DFT results

Mg<sub>4</sub>STe<sub>3</sub> (P3m1, trigonal); r²SCAN; ΔH<sub>f</sub> -1.17 eV atom⁻¹
Ag<sub>2</sub>PtPd (F222, orthorhombic); vdW-DF3-opt1; mean density of states in a window of roughly ±0.4 eV centred on E<sub>F</sub> 0.776 states/eV per atom; mixing energy relative to PdAg and PtAg in the I41/amd structure 0.781 meV/atom
Li<sub>6</sub>NBr<sub>3</sub> (P-3m1, trigonal); HSE06; computed minimum vertical band gap 3.111 eV
W (Pm-3n, cubic); TPSS (remark: doubtful); mean density of states in a window of roughly ±0.2 eV centred on E<sub>F</sub> 0.306 states/eV per atom
AlInPSb (Pmm2, orthorhombic), (001) biaxial strain, ε = -2%; LMBJ; computed minimum vertical band gap 0.760 eV
ZnAu<sub>2</sub>SiSe<sub>2</sub>Te<sub>2</sub> (C2, monoclinic); TASK; average electron effective mass 0.45 m_0
SnCaP<sub>2</sub>O<sub>8</sub> (C2/m, monoclinic); MACE-MPA-0 (machine-learned potential); lowest zone-center optical phonon frequency (negative if imaginary) 76.25 1/cm
Au<sub>4</sub>PtBa (Cmmm, orthorhombic); PBEsol; V/N 20.8 Å^3/atom